DFT results

Q: What does RPBE//r²SCAN+rVV10 give for the etch step *TaCl3 + *Cl → TaCl4(g) (the Ta is an adatom, and takes Cl from the terrace) on Ta(110) with 3.3 Cl per nm² on its terrace (1.23 nm² cell) (remark: not checked against measurements; its electronic state is in doubt)?
A: The surface reaction energy before product desorption is 0.73 eV.

Task: estimate the optB88-vdW//r²SCAN+rVV10 result for the reaction O-H* + Hf(NMe2)4 → O-Hf(NMe2)3* + HNMe2 (Hf(NMe2)4 = tetrakis(dimethylamido)hafnium) at a full inhibitor layer of 2,2,6,6-tetramethyl-3,5-heptanedione (enol) (bound by Hthd + OH* → C11H19O2* + H2O; 1.4 per nm²) on amorphous SiO2 with 4.1 OH per 100 Å² of surface (1.45 nm² supercell) (remark: not checked against measurements; one patch of a glass that a learned potential made; the reference layer relaxed to a lower form; the slab has a lower form).
Answer: reaction energy to the adsorbed products, relative to the separated reactants -0.85 eV and reaction energy between isolated reactants and isolated products -0.82 eV